Simulation summary

[DFT-PBEsol] Y2ScInN4 (R3m): θ_D from elastic constants = 583.6 K
[DFT-r2SCAN] intermetallic Ag3Cu3Sn2 (Pmm2), +2% equibiaxial strain in (001), other strain components zero: mean NN distance = 2.774 Å, shortest Sn nearest-neighbour distance = 2.797 Å, longest Sn bond length in the first coordination shell = 3.142 Å
[DFT-PBEsol] InGaPSb (Pmm2): minimum optical phonon frequency ω_min at the Γ point (imaginary modes negative) = 50.70 1/cm
[DFT-PBEsol] Fe2CoNi (P4mm): density of electronic states g(E) within roughly 0.4 eV on either side of the Fermi level = 1.076 states/eV per atom, degree of spin polarisation around E_F = -66.65 %, largest single-site spin moment (m_max) = 2.695 μ_B
[HSEsol] InGaAl3As5 (R3m), +0.75% biaxial strain in the (0001) plane: computed minimum direct energy gap = 0.990 eV
[revPBE+D3] CdPTe3 (C2/m) (remark: doubtful: it includes the strain energy of another functional's geometry): E_form = -0.09 eV atom⁻¹
[DFT-PBEsol] Ni3O4 (Fd-3m), +2% biaxial strain in the (001) plane: volume per atom = 9.3 Å³/atom
[DFT (LDA)] ZrTi3O8 (zirconium titanium oxide) (P2/m): minimum optical phonon frequency ω_min at the Γ point (imaginary modes negative) = -39.74 1/cm, orientationally averaged electronic relative permittivity ε_r,∞ = 7.251, direction-averaged n(0) = 2.693